According to DFT (r2SCAN), orthorhombic Mg2Pd6P [#71] has a 4d orbital population per Pd atom (occupied states) of 9.4, a Pd 4d-band center vs. EF (occupied states) of -3.38 eV, a 3p orbital population per P atom (occupied states) of 3.4 and a P 3p-band center vs. EF (occupied states) of -6.05 eV.

According to r²SCAN+U+rVV10, tetragonal FeAuI4 [#82] has an E(VB) − E(VB−1) in the spin channel of the valence-band maximum of 0.00 eV.

At the DFT (r2SCAN) level, Mn4Co3Rh [I4/mmm] shows an elastic constant C11 of 349 GPa, an elastic constant C12 of 89.8 GPa, an elastic constant C13 of 147 GPa, an elastic constant C33 of 290 GPa, an elastic constant C44 of 128 GPa and an elastic constant C66 of 74.5 GPa.

According to DFT (r2SCAN), LaNiRhSnAs [P4/nmm] has a CIE 1976 lightness of 76, an a* of 1, a b* coordinate in CIELAB colour space of 3 and a CIELAB chroma of 3.

At the r²SCAN+U level, Fe2InSnO6 [P1] shows a hole effective mass along a direction 7° from [110] of 13 m_0 and a hole effective mass along a direction 22° from [1−11] of 28 m_0.

At the r²SCAN+rVV10 level, Sb2TeI [R-3m] shows a cell volume per atom of 36 Å³/atom.

At the r²SCAN+U level, trigonal K3FeOs2O9 [#164] shows a largest local spin moment inside an integration sphere of 3.94 μB.

At the r²SCAN+rVV10 level, triclinic C20H12Cl2N2 [#2] shows an energy separation between the two highest valence bands of 0.03 eV.